First-principles data

ErSrF5 (C2/c, no. 15)
functional: r2SCAN+rVV10
remark: 4f moments left out
magnetic moment: 0.00 Bohr magnetons per atom

K3Mg2F7 (I4/mmm)
functional: DFT-r2SCAN
magnetic moment: 0.00 Bohr magnetons per atom

NiBiO4 (I4_1md, no. 109)
functional: r2SCAN+U+rVV10
magnetic moment: 0.17 Bohr magnetons per atom

dicobalt nitride (Co2N) (P4/mmm, no. 123)
functional: DFT-r2SCAN
magnetic moment: 0.99 Bohr magnetons per atom

Cd2Ge2As3P (C2, no. 5)
functional: DFT-HSE06
magnetic moment: 0.00 Bohr magnetons per atom

Al3Ni2La (P6/mmm, no. 191)
functional: DFT-r2SCAN
magnetic moment: 0.00 Bohr magnetons per atom

La5IrSe4 (I4/m)
functional: DFT-r2SCAN
magnetic moment: 0.00 Bohr magnetons per atom

Sr7Ti6Ir2MoO24 (P1)
functional: DFT-r2SCAN
remark: the magnetic order is undecided
magnetic moment: 0.05 Bohr magnetons per atom

calcium metagermanate (CaGeO3) (Cmcm, no. 63)
functional: DFT-r2SCAN
magnetic moment: 0.00 Bohr magnetons per atom

Pt7TiCa2As2P (I-4m2, no. 119)
functional: DFT-r2SCAN
magnetic moment: 0.00 Bohr magnetons per atom

ordered Sn0.5Ge0.5Se (Pmc2_1, no. 26)
functional: r2SCAN+rVV10
magnetic moment: 0.00 Bohr magnetons per atom

Zr6P2N (C2/m, no. 12)
functional: DFT-r2SCAN
magnetic moment: 0.00 Bohr magnetons per atom

Mn2CaSb2 (P-3m1, no. 164)
functional: r2SCAN+rVV10
magnetic moment: 0.00 Bohr magnetons per atom

Zn5Ba2Ge3 (Ibam, no. 72)
functional: r2SCAN+rVV10
magnetic moment: 0.00 Bohr magnetons per atom

Sn3Ba2O8 (C2/m, no. 12)
functional: r2SCANh
magnetic moment: 0.00 Bohr magnetons per atom

MgY2Ge2 (Cmmm, no. 65)
functional: DFT-r2SCAN
magnetic moment: 0.00 Bohr magnetons per atom

calcium orthogermanate (Ca2GeO4) (Pbam, no. 55)
functional: r2SCAN+rVV10
magnetic moment: 0.00 Bohr magnetons per atom

Al3Th2Si (P6/mmm, no. 191)
functional: DFT-r2SCAN
magnetic moment: 0.00 Bohr magnetons per atom

BeHg3Mg8Se12 (P1, no. 1)
functional: HSEsol
magnetic moment: 0.00 Bohr magnetons per atom

Ca8ZnBeFe6Si16O48 (C2)
functional: r2SCAN+U
remark: the magnetic order is undecided
magnetic moment: 0.10 Bohr magnetons per atom

Ga3Zn4La (P4/mmm, no. 123)
functional: r2SCAN+rVV10
magnetic moment: 0.00 Bohr magnetons per atom

RhTa (P4/mmm, no. 123)
functional: DFT-PBEsol
magnetic moment: 0.00 Bohr magnetons per atom

Zr5Sn4 (P63/mcm)
functional: DFT-r2SCAN
magnetic moment: 0.00 Bohr magnetons per atom

CuAu-ordered InAlAs2 (P-4m2)
functional: r2SCAN+rVV10
magnetic moment: 0.00 Bohr magnetons per atom